First-principles data

Formula & Space group & Case & Theory & Remark & Maximum spin magnetic moment on a single atom [μB] \\
\hline
FePd$_8$ intermetallic & I4/mmm & - & HSEsol & - & 3.835 \\
α-cristobalite germanium dioxide & - & neutral missing Ge atom, 24 atoms per supercell & DFT (r2SCAN) & doubtful & 0.857 \\
BaVF6 & R-3 & - & hybrid DFT (HSE06) & - & 0.954 \\
NaGdS2 & R-3m & - & hybrid DFT (HSE06) & - & 6.863 \\
rubidium magnesium manganese chloride RbMgMnCl$_6$ & C2 & (100) surface plane, 9.8-Å-thick slab & r²SCAN+rVV10 & - & 3.749 \\
ZnMoO4 & P2/c & As substituting for O (2-fold site), 1 in 16 & hybrid DFT (HSE06) & doubtful: two programs disagree under PBEsol & 0.532 \\
In4Al19GeAs4Sb20 & P3m1 & - & hybrid DFT (HSE06) & doubtful & 0.000 \\
strontium copper manganese telluride SrCuMnTe$_3$ & P2$_1$/m & (010) surface plane, 4.1-Å-thick slab & hybrid DFT (HSE06) & - & 4.447 \\
AgNiO$_2$ (silver nickelate) & - & (100)-cut slab, around 10 Å in thickness, indices relative to the ordered structure's axes & hybrid DFT (HSE06) & - & 0.897 \\
iridium indium oxide Ir$_2$InO$_6$ & P$\bar{3}$1m & (11$\bar{2}$0) surface plane, 7.7-Å-thick slab & hybrid DFT (HSE06) & doubtful: the cells may differ in a second way, such as a distortion that only some of them made, so their differences needn't come from the stated change & 0.804 \\
α-sodium monouranate & - & substitutional N on the O site (5-fold site), 12.5% N-doped & AM05+U & - & 0.528 \\
CaEuGeAs$_2$ & Cm & - & hybrid DFT (HSE06) & - & 6.705 \\
K2MnHgCl6 & P-1 & (110) surface, 3.6 Å film & DFT (PBEsol) & not the ground state & 4.288 \\
Sr$_2$SeBr$_2$ & - & substitutional S on the Br site in a sheet, sublattice concentration 1/14 & HSE03 & doubtful: differences from other cells or methods may come from unequal k-meshes, smearings or other settings & 0.495 \\
tin nickel fluoride Sn$_2$NiF$_6$ & P$\bar{3}$ & nanosheet, 1L nanosheet & TASK & - & 1.781 \\
LiH$_3$NI & P2$_1$ & neutral missing H atom (site 1 of 3), 24 atoms per supercell & PBEsol+SOC & doubtful: differences from other cells or methods may come from unequal k-meshes, smearings or other settings & 0.578 \\